Calculated properties

## rhombohedral Ba2SbCl in R-3m, #166
rSCAN results
formation energy from the elements: -1.9 eV atom⁻¹

## hexagonal Hf2Zr3NbN6 in P-6m2, #187
OFR2 results
remark: doubtful: it includes the strain energy of another functional's geometry
formation energy from the elements: -1.8 eV atom⁻¹

## NbRhAl2 in P4/mmm
SCAN results
remark: doubtful: it includes the strain energy of another functional's geometry
formation energy from the elements: -0.9 eV atom⁻¹

## cubic Rh3Ga in Pm-3m, #221
GGA-PBEsol results
formation energy from the elements: -0.3 eV atom⁻¹

## monoclinic Rb2CaCd2Te4 in C2/m, #12
MACE-MPA-0 (machine-learned potential) results
formation energy from the elements: -1.0 eV atom⁻¹

## cubic MgGa2 in Fd-3m, #227
HSE results
remark: doubtful: it includes the strain energy of another functional's geometry
formation energy from the elements: 0.0 eV atom⁻¹
experimental value: MgGa2 (phase not stated): formation enthalpy = -27.72 kJ/mol (derived from measured fusion and liquid mixing enthalpies, fusion and mixing calorimetry)

## tetragonal NaLiHgSiSe4 in I-4, #82
GGA-PBEsol results
formation energy from the elements: -0.7 eV atom⁻¹

## orthorhombic PbO2 in Pnnm, #58
MS1 results
formation energy from the elements: -0.8 eV atom⁻¹
experimental value: PbO2 (P42/mnm): formation enthalpy = -276.65 kJ/mol (298 K)

## cubic TaVMoRh in F-43m, #216
GGA-PBEsol results
formation energy from the elements: -0.2 eV atom⁻¹

## tetragonal AgGa3As2Se2 in P-4m2, #115
MS2 results
remark: doubtful: it includes the strain energy of another functional's geometry
formation energy from the elements: -0.4 eV atom⁻¹

## trigonal LiFeO6Cl in P312, #149
r²SCAN results
formation energy from the elements: -0.5 eV atom⁻¹

## triclinic Bi4Al3GaO12 in P-1, #2
r2SCAN+rVV10 results
formation energy from the elements: -2.2 eV atom⁻¹